Simulation summary

| Crystal | Symmetry | Theory | Result |
|---|---|---|---|
| Fe1 H6 K2 Li1 | P$\bar{3}$m1 | DFT-r2SCAN | effective mass of electrons in the (001) plane 6.2 m_0; conduction-band effective mass along c 6.9 m_0 |
| Ce1 Li3 Np2 S6 | C2/m | DFT-r2SCAN | electron effective mass along [010] 0.38 m_0; electron effective mass along the a axis 0.39 m_0; conduction-band effective mass normal to the (001) plane 0.59 m_0 |
| Al1 Mo1 O8 W2 | P2/c | r²SCAN+U | electron effective mass along a direction 12° from [100] 2.4 m_0; effective mass of electrons at an angle of 12° to the normal of the ab plane 6.2 m_0; electron effective mass along [010] 12 m_0 |
| Ba1 Ni1 Np1 S3 | Cmcm | DFT-r2SCAN | electron effective mass along the a axis 0.33 m_0; conduction-band effective mass along c 0.92 m_0; electron effective mass along [010] 2.2 m_0 |
| ilmenite LiNbO$_{3}$ | - | DFT-r2SCAN | effective mass of electrons in the (001) plane 2.5 m_0; conduction-band effective mass along c 19 m_0 |
| Bi2 Mn1 Se4 | C2/m | r²SCAN+rVV10 | electron effective mass along [010] 0.17 m_0; electron effective mass at 4° from the c axis 0.38 m_0; effective electron mass at 4° to the a* axis 0.93 m_0 |
| Ba1 Nd2 O4 | Pnma | DFT-r2SCAN | electron effective mass along [010] 0.50 m_0; conduction-band effective mass along c 0.82 m_0; electron effective mass along the a axis 1.1 m_0 |
| Ag2SnSe2S | Cmc21 | r²SCAN+rVV10 | conduction-band effective mass along c 0.063 m_0; electron effective mass along [010] 0.084 m_0; electron effective mass along the a axis 0.12 m_0 |
| C$_{15}$H$_{12}$Br$_{2}$N$_{2}$O$_{3}$ | Cc | r²SCAN+rVV10 | electron effective mass along [010] 1.0 m_0; electron effective mass along a direction 2° from [100] 2.1 m_0 |
| F1 O1 Y1 | Pnma | DFT-r2SCAN | electron effective mass along the a axis 1.8 m_0; electron effective mass along [010] 2.9 m_0; conduction-band effective mass along c 21 m_0 |
| Li5AlO4 | Pmmn | DFT-r2SCAN | electron effective mass along [010] 0.55 m_0; conduction-band effective mass along c 0.60 m_0; electron effective mass along the a axis 0.64 m_0 |
| Ho1 O8 Rb1 S2 | P$\bar{3}$ | DFT-r2SCAN | effective mass of electrons in the (001) plane 0.63 m_0; conduction-band effective mass along c 0.56 m_0 |
| RbVBrCl4 | C2/m | r²SCAN+U+rVV10 | electron effective mass along a direction 12° from [100] 17 m_0; electron effective mass along [010] 24 m_0 |
| CdC$_{6}$O$_{4}$Cl$_{2}$·3H$_{2}$O | C2/c | r²SCAN+rVV10 | effective mass of electrons at an angle of 7° to the normal of the ab plane 2.3 m_0; electron effective mass along a direction 7° from [100] 10 m_0; electron effective mass along [010] 22 m_0 |
| BaSeO4 | P21/c | DFT-r2SCAN | electron effective mass along [010] 0.53 m_0; effective mass of electrons at an angle of 6° to the normal of the ab plane 0.58 m_0; electron effective mass along a direction 6° from [100] 0.64 m_0 |
| C$_{12}$H$_{13}$N$_{3}$O$_{5}$ | P$\bar{1}$ | r²SCAN+rVV10 | electron effective mass m$_{e}$* at 3° to [111] 3.9 m_0; effective electron mass at 21° to the a* axis 5.5 m_0; electron effective mass m$_{e}$* at 19° to [01$\bar{1}$] 18 m_0 |